Calculated properties

Hf₂ZrBa₃O₉ [Cmmm, orthorhombic]
functional: PBE
calculated energy band gap: 3.42 eV

NaLiO [I4/mmm, tetragonal]
functional: HSE06
calculated minimum direct energy gap: 1.458 eV

Sn₂CSi₂ [R3m, rhombohedral]
functional: SevenNet-0 (machine-learned potential)
shear modulus (VRH average): 14.97 GPa
Young's modulus (Voigt–Reuss–Hill average): 41.31 GPa
elastic stiffness constant C11: 66.07 GPa
elastic stiffness constant C12: 47.32 GPa
elastic stiffness constant C13: 49.02 GPa
elastic stiffness constant C33: 106.0 GPa

AlHfCr₂N₄ [P2/m, monoclinic]
functional: PET-OMat-S (machine-learned potential)
remark: without LO-TO splitting
highest-frequency Γ mode without LO–TO splitting: 681 cm-1

SrCaCu2Se4 [P4/mmm]
functional: PBEsol
average DOS within approximately ±0.2 eV of the Fermi level: 0.315 states/eV per atom

Al₅Cu₃Co₂ [P4/mmm, tetragonal], fixed Pt₂Cu₃Al₅ cell
functional: r2SCAN
magnetic moment per atom: 0.14 Bohr magnetons per atom

Ga₃In₂PAs₄ [R3m, rhombohedral]
functional: SevenNet-l3i5+D3(BJ) (machine-learned potential)
heat of formation: -0.25 eV per atom

Zn8S5Se3 [P3m1]
functional: PET-OMat-S (machine-learned potential)
heat of formation: -0.77 eV per atom